DFT results

According to PBEsol on r²SCAN+rVV10 geometries, a freestanding (001)-oriented antipolar Pbca Hf0.5Zr0.5O2 thin film with a thickness of 4 cation layers (indexed on a 10.0 × 5.2 × 5.1 Å cell, Hf and Zr in alternate planes, bare) (remark: not checked against measurements) has a surface energy σ (mean of both faces) of 1.75 J/m², an energy with respect to the bulk monoclinic (P21/c) phase of 758.5 meV per cation, a parent-crystal ΔE vs. bulk monoclinic (P21/c) of 41.1 meV per cation and a magnitude of the vacuum potential step across the slab of 0.00 eV. According to r²SCAN on r²SCAN+rVV10 geometries, a free-standing (0001) film of 6 cation layers cut from wurtzite (P63mc) GaN (2×2 cell, with 3 × (OH⁻ added on the positive face and H⁺ added on the negative face) per 35 Å² cell) (remark: not checked against measurements) has a surface energy σ (mean of both faces, relative to the crystal and free H2O at 0 K) of 0.20 J/m², an excess energy over bulk wurtzite (space group P63mc) and isolated H2O at 0 K of 36.1 meV per cation and a total-energy change per pair of compensating surface charges, relative to the bare film, with H2O consumed (negative if favored) of -4.531 eV. At the r²SCAN+rVV10 level, a T-phase (P42/nmc) ZrO2 (101) film with 5 layers of metal ions and vacuum on both sides (indexed on a 3.6 × 3.6 × 5.2 Å cell, with 5 H2O taken up on each face per 45 Å² cell) (remark: this method missed its lab check) shows a surface energy σ (mean of both faces, relative to the crystal and free H2O at 0 K) of -0.56 J/m² and a ΔE per adsorbed H2O with respect to the clean film (negative when adsorption is favored) of -1.148 eV. At the LDA on r²SCAN+rVV10 geometries level, a freestanding (011)-oriented monoclinic HfO2 (P21/c) thin film with a thickness of 16 cation layers (bare) (remark: not checked against measurements) shows a surface energy σ (mean of both faces) of 1.83 J/m², an energy with respect to the bulk monoclinic (P21/c) phase of 266.4 meV per cation and a magnitude of the vacuum potential step across the slab of 0.01 eV. According to one-shot HSE06 on r²SCAN+rVV10 orbitals and geometries, a free-standing rutile (P42/mnm) TiO2(101) slab with 6 cation layers (2×1 cell, with 2 × (O replaced by 2 F) on each face per 50 Å² cell) (remark: not checked against measurements) has a surface energy σ (mean of both faces, relative to the crystal and free HF and H2O at 0 K) of -0.10 J/m², a reaction energy ΔEr of the pristine film with HF, releasing H2O, per O replaced by 2 F (negative if favourable) of -1.878 eV and an ionisation energy minus that of the adsorbate-free film (taken from the bulk valence band edge, mean of both sides) of 1.29 eV. According to LDA on rescaled PBEsol geometries, the (331) facet of TiN in Fm-3m (unreconstructed, vicinal to N-ended (111), lowest-energy edge termination in PBEsol at midway chemical potentials, whose least coordinated atom is N with 3 neighbours, with 0.67 fewer N atoms per period than the crystal and its terraces would have) (remark: not checked against measurements) has a surface energy σ (chemical potentials midway between the pure elements' limits) of 3.50 J/m². According to LDA on r²SCAN+rVV10 geometries, a free-standing (101) film of 5 cation layers cut from rutile (P42/mnm) SnO2 (bare) (remark: not checked against measurements) has a surface energy σ (mean of both faces) of 1.80 J/m², a ΔE vs. bulk rutile (P42/mnm) of 611.4 meV per cation and a magnitude of the vacuum potential step across the slab of 0.00 eV. According to RPBE on rescaled PBEsol geometries, the (4 4 -1) facet of RuAl in Pm-3m (unreconstructed, vicinal to (110), lowest-energy edge termination in PBEsol at midway chemical potentials, whose least coordinated atom is Al with 7 neighbours, with 0.5 more Al atoms per period than the crystal and its terraces would have) (remark: not checked against measurements) has a surface energy σ (chemical potentials midway between the pure elements' limits) of 2.09 J/m². According to r²SCAN on r²SCAN+rVV10 geometries, a free-standing (0001) film of 4 cation layers cut from hexagonal (P-3m1) La2O3 (indexed on a 3.9 × 3.9 × 6.1 Å cell, at +2% biaxial strain, bare) (remark: not checked against measurements) has a surface energy σ (mean of both faces, relative to the equally strained crystal) of 0.88 J/m², an energy relative to the bulk hexagonal (P-3m1) phase without strain of 400 meV per cation, an energy of the equally strained crystal that it was cut from relative to the bulk hexagonal (P-3m1) phase without strain of 19.2 meV per cation and a magnitude of the vacuum potential step across the slab of 0.00 eV. According to LDA on rescaled PBEsol geometries, the (223) surface of CoSi2 (fluorite structure, unreconstructed, terrace ending in a whole Si-Co-Si layer, vicinal to (111), third lowest-energy edge termination in PBEsol at midway chemical potentials, whose least coordinated atom is Co with 4 neighbours, with 1 fewer Si atom per period than the crystal and its terraces would have) (remark: not checked against measurements) has a surface energy σ (chemical potentials midway between the pure elements' limits) of 2.24 J/m². According to r²SCAN on r²SCAN+rVV10 geometries, a (10-10) slab in vacuum with 7 cation layers cleaved from bulk wurtzite AlN (space group P6_3mc) (bare) (remark: not checked against measurements) has a surface energy σ (mean of both faces) of 2.45 J/m², a relative energy (bulk P63mc wurtzite taken as zero) of 336.4 meV per cation and a magnitude of the vacuum potential step across the slab of 0.00 eV. At the r²SCAN+rVV10//rev-vdW-DF2 level, the (11-20) surface of VSi2 in P6222 (outer planes as cut: V2Si2/Si2/VSi2/V2Si4 at depths of 0.0/0.1/1.2/2.3 Å) (remark: not checked against measurements) shows a surface energy σ of 2.41 J/m². According to GGA-PBEsol, the (5 -1 1) surface of NiAl in Pm-3m (unreconstructed, vicinal to Al-ended (100), third lowest-energy edge termination in PBEsol at midway chemical potentials, whose least coordinated atom is Al with 4 neighbours, with 1 more Al atom per period than the crystal and its terraces would have) (remark: not checked against measurements) has a surface energy σ (chemical potentials midway between the pure elements' limits) of 2.59 J/m². According to r²SCAN on r²SCAN+rVV10 geometries, a free-standing (10-10) film of 9 cation layers cut from α (corundum, R-3c) Al2O3 (indexed on a 4.8 × 4.8 × 13.0 Å cell, bare) (remark: not checked against measurements) has a surface energy σ (mean of both faces) of 2.40 J/m², an energy relative to the bulk α (corundum, R-3c) phase of 513.0 meV per cation and a magnitude of the vacuum potential step across the slab of 0.00 eV. At the optB88-vdW//rev-vdW-DF2 level, the (201) facet of CuAl in C2/m (outer planes as cut: AlCu/Al/Al/Al2Cu at depths of 0.0/0.1/0.8/1.6 Å, axes: 12.1 × 4.1 × 6.9 Å) (remark: not checked against measurements) shows a surface energy σ (at mid-range chemical potentials) of 1.58 J/m². According to HSE06 on r²SCAN+rVV10 geometries, a (0001) slab in vacuum with 3 cation layers cleaved from bulk wurtzite ZnO (space group P6_3mc) (2×2 cell, with 1 × (O²⁻ added on the positive face and O²⁻ taken off on the negative face) per 36 Å² cell) (remark: not checked against measurements) has a surface energy σ (mean of both faces) of 1.47 J/m², a relative energy (bulk P63mc wurtzite taken as zero) of 553.4 meV per cation and a ΔE_vac (P+ surface minus P− surface) of -0.10 eV.